InGaZnO$_4$ with an amorphous structure, O atom (bonded to 2 Ga and 1 Zn; 3.49 Å from the defect) at an O vacancy holding one H (charge +1; as H on metal; the missing O was bonded to 1 In and 3 Zn; nearest metals Zn at 1.8 Å, Zn at 2.0 Å, In at 2.2 Å, Zn at 2.6 Å and Ga at 3.3 Å) by HSE06 on r²SCAN geometries (remark: such values missed their lab check; a learned potential made the glass) => oxygen-17 quadrupolar coupling C_Q 5.07 MHz